{"formula": "clean m-HfO₂(1̄11)", "case": "surface Hf atom (bonded to 6 O, and to Cl of the adsorbate; 0.9 Å below the adsorbate-free surface's top heavy atom) beside the adsorbed product of the step SiMe3Cl → SiMe3* + Cl*, 0.76 nm⁻² coverage", "xc": "r²SCAN on r²SCAN+rVV10 geometries", "remark": "the product may have lower forms", "Bader charge of Hf (ground state) [e]": 2.64, "Bader charge of Hf (with the core hole, counting its charge) [e]": 2.75}